First-principles data

## monoclinic hafnium(IV) oxide, lanthanum–carbon defect pair (La(Hf)–C(O)), O site type: 3 × Hf at mean 2.08 Å, spin polarization 1 μB at q = +2 and 2 μB at q = +1, metastable minimum used for q = +2
DD-r²SCAN results
remark: it has rearranged away from the named sites; one charge is never the lowest (negative U); such barriers missed their lab check, and real ones can be far lower
nonradiative electron capture barrier in the Marcus approximation, charge state +2 before capture: 0.99 eV